First-principles data

formula & symmetry & functional & remark & result \\
\hline
trigonal Nb$_{2}$MnSr$_{3}$O$_{9}$ & P$\bar{3}$m1 & r2SCAN+U & - & enthalpy of formation -3.13 eV per atom \\
SrNi & P63/mmc & DFT (r2SCAN) & - & enthalpy of formation -0.03 eV per atom \\
monoclinic GeI$_{2}$Br & C2/m & hybrid DFT (HSE06) & - & computed energy band gap 2.95 eV \\
CaLu4Au5 & Cmcm & DFT (r2SCAN) & - & cell volume per atom 22.7 Å^3/atom \\
tetragonal Al$_{3}$Fe$_{3}$MnV & P4/nmm & DFT (r2SCAN) & the magnetic order is undecided & total magnetic moment per atom 0.32 μ_B/atom \\
trigonal Au$_{3}$FeCl$_{6}$ & P312 & r2SCAN+U+rVV10 & - & largest local moment 4.02 μB; volume magnetization μ$_{0M}$ 0.00 T; E(lowest non-FM order) − E(FM) -7.4 meV per magnetic atom \\
orthorhombic Bi$_{3}$Zn$_{2}$Na$_{3}$ & Cmcm & r2SCAN+rVV10 & - & enthalpy of formation -0.27 eV per atom \\
cubic potassium chromite & Fd$\bar{3}$m & r2SCAN+U & - & enthalpy of formation -1.97 eV per atom \\